[r2SCAN] AlHF₂ (C2/c, no. 15): clamped-ion permittivity ε∞ computed with the r2SCAN functional = 2.22
[r2SCAN] Mg4Ni6Ge2AsO16 (R3m) (remark: the magnetic order is undecided): largest site-resolved magnetic moment = 1.56 Bohr magnetons, magnetization = 0.00 T, spin polarization ratio at the Fermi energy (absolute value) = 0.00 %, energy of the lowest non-ferromagnetic order relative to the ferromagnetic state = -27 meV per magnetic atom
[Boltzmann transport with scattering in proportion to the density of states (r²SCAN's bands fitted to HSE06's, with spin-orbit coupling)] Zr₇I₆Br₈ (R3, no. 146), temperature: 900, bands: hse06: S (undoped, T = 900 K, τ⁻¹ ∝ DOS) = 352 μV K⁻¹
[r2SCAN] BaBi₆O (P3̄m1, no. 164): volume = 34.8 Å^3/atom
[Boltzmann equation in the hybrid HSE06] SrMnO3 (Pm-3m), temperature: 300 (remark: without scattering by spins): directionally averaged HSE06 κL at 300 K = 10.7 W m-1 K-1, lowest principal lattice thermal conductivity (LTC) at 300 K from an HSE06 phonon BTE calculation = 10.68 W m-1 K-1, κL,max/κL,min at 300 K (HSE06, BTE) = 1.00
[r2SCAN] Ti₃Mo (1 0 1) surface (Immm, no. 71): surface energy γ = 2.15 J/m²
[PBEsol] NiBe₂Al₄ (Cmcm, no. 63): G-modulus = 63 GPa, E = 160 GPa
[HSE06] PbReO₄F (P1̄, no. 2): calculated VBM–CBM gap = 4.46 eV
[r2SCAN] Fe₂Ni (I4/mmm, no. 139): E_form = -0.02 eV atom⁻¹
[Boltzmann equation in PET-MAD, on a structure that the potential relaxed and DFT didn't, with Hg's mass set to 111] HgZnSnTe₄ (P4̄2₁m, no. 113), temperature: 300, mass of: Hg, mass: 111.0: off-diagonal share of the phonon thermal conductivity at 300 K (BTE, machine-learned force field, mass of one atomic species changed) = 3.65 %, four-phonon scattering fraction for heat-carrying phonons at 300 K (BTE, MLIP, one element's mass changed) = 15.4 %, mean free path Λ50 at which the normalized cumulative κ_lat reaches 0.5 (BTE with an ML potential, one element's mass modified, T = 300 K) = 65.1 nm, lattice thermal conductivity along the a axis at 300 K from the Boltzmann transport equation using a machine learning interatomic potential, with the mass of one element altered = 1.56 W m-1 K-1, lattice thermal conductivity along the b axis at 300 K from the Boltzmann transport equation using a machine-learning potential with the atomic mass of one element changed = 1.56 W m-1 K-1, MLIP-based κph parallel to c at 300 K from the Peierls–Boltzmann equation, with one element assigned a different atomic mass = 1.72 W m-1 K-1
[r²SCAN+U] WO₃ (0 1 2) surface (P2₁/c, no. 14): surface energy γ = 0.56 J/m²
[Meep, on r²SCAN+rVV10 with the gap of HSE06] Fe₂RuTe₃Se₃ (P2₁2₁2₁, no. 19): wire-grid extinction ratio (ER) at λ = 365 nm = 47.3 dB, wire grid polarizer transmission (365 nm) = 54 %
[r2SCAN] BiAs (Pnma): density = 7.95 g cm⁻³, formation energy with respect to competing phases = 37 meV/atom, cohesive energy (E_coh) = 2.57 eV atom⁻¹, total density of states (TDOS) at EF = 0.01 per eV per atom
[optB86b-vdW] PbC₂NH₈I₂Br (P1, no. 1): volume = 16.5 Å^3/atom
[r²SCAN+rVV10] AgNbO₃ (R3c, no. 161): E_form = -2.12 eV atom⁻¹
[r²SCAN+rVV10] NaLi₂In₃Se₃S₃ (Cm, no. 8): density = 4.77 g cm⁻³, formation energy with respect to competing phases = 34 meV/atom, cohesive energy (E_coh) = 3.51 eV atom⁻¹
[r²SCAN+rVV10] KSbS2 (Cc): density = 3.14 g cm⁻³, formation energy with respect to competing phases = 27 meV/atom, cohesive energy (E_coh) = 3.31 eV atom⁻¹ [experiment: KSbS2 (C2/c): density 3.19 g/cm³ (direct density measurement)]
[r2SCAN] RhSnSbO6 (P42nm): compression modulus = 223 GPa
[HSEsol] OsGa₂ (Fddd, no. 70): calculated VBM–CBM gap = 1.30 eV
[r²SCAN+rVV10] HF (Cmc21): E_form = -1.69 eV atom⁻¹
[r²SCAN+rVV10] CaSnTe₂ (0 0 1) surface (P4/nmm, no. 129): IP = 4.34 eV
[r2SCAN] DyMgNi₄H₆ (F4̄3m, no. 216): density = 6.89 g cm⁻³, formation energy with respect to competing phases = 85 meV/atom, total density of states (TDOS) at EF = 0.09 per eV per atom
[r2SCAN] Au₄Be₃ (I4/mmm, no. 139): volume = 13.5 Å^3/atom
[r2SCAN] YSb₃Se₆ (P2₁/c, no. 14): E_form = -0.74 eV atom⁻¹